r2SCAN+rVV10 predicts that perovskite CaTiO3 with 1 Sn for Ti in 8 formula units (stress-free, space group P1) (remark: not checked against measurements) has an average Ca bond length of 2.457 Å, a min. Ca bond length of 2.297 Å, a CN_eff(Ca) of 7.5, a largest calcium shift from the ideal position of 0.28 Å, an average Ti bond length of 1.955 Å and a min. Ti bond length of 1.904 Å.

r2SCAN+rVV10 gives perovskite-phase CaTiO$_3$ with Mg occupying 1 of the Ti sites and La occupying 2 of the Ca sites in 8 formula units (lowest arrangement found, stress-free, space group P1) (remark: not checked against measurements) an average Ca bond length of 2.487 Å, a min. Ca bond length of 2.316 Å, a CN_eff(Ca) of 7.6, a largest calcium shift from the ideal position of 0.31 Å, an average La bond length of 2.537 Å and a min. La bond length of 2.326 Å.